Calculated properties

LiVI₃ (P6₃/mmc) by HSE06 hybrid DFT (remark: not the ground state) => formation energy per atom -1.04 eV per atom
Ga3AlP3Sb (Amm2) by PET-OMAD-S (machine-learned potential) => formation energy per atom -0.29 eV per atom
As₄Te₃ (R3̄m) by DFT-LDA => formation energy per atom 0.01 eV per atom
RbTaOBr₄ (C2) by SevenNet-l3i5+D3(BJ) (machine-learned potential) => formation energy per atom -1.74 eV per atom
YZrB₄ (P6/mmm) by OFR2 => formation energy per atom -0.86 eV per atom
HgZn4Te4S (I-4) by PET-OMAD-S (machine-learned potential) => formation energy per atom -0.40 eV per atom
SrAg₂Se₂ (I4/mmm) by HSE06 hybrid DFT => formation energy per atom -0.94 eV per atom
HgSn₂Se₂Te (P3m1) by r²SCAN+SOC (remark: doubtful: it includes the strain energy of another functional's geometry) => formation energy per atom -0.26 eV per atom
W₅MoN₆ (P6̄m2) by HSE06 hybrid DFT => formation energy per atom -0.06 eV per atom
HgZn₃Te₄ (R3m) by MACE-MPA-0+D3(BJ) (machine-learned potential) => formation energy per atom -0.30 eV per atom
MgCd₂CuO₄ (R3m) by r2SCAN meta-GGA => formation energy per atom -1.36 eV per atom
Mn₂Sn (I4/mmm) by HSE06 hybrid DFT (remark: doubtful: it relaxed to a cell whose proportions differ from the given one's by over 8%) => formation energy per atom 0.09 eV per atom
BN (P6₃/mmc), starting from the NiAs-type structure by DFT-LDA => formation energy per atom 0.17 eV per atom [experiment: BN (phase not stated): formation enthalpy = -60.7 kcal/mol (powder, 298 K, combustion calorimetry)]
NbPd₂Al (P4/mmm) by HSE06 hybrid DFT => formation energy per atom -0.73 eV per atom
Zn₉AlGa₂ (P1̄) by DFT (PBEsol) => formation energy per atom 0.03 eV per atom
ZrTi2Se6 (P-3m1) by DFT-LDA (remark: doubtful: it includes the strain energy of another functional's geometry) => formation energy per atom -1.18 eV per atom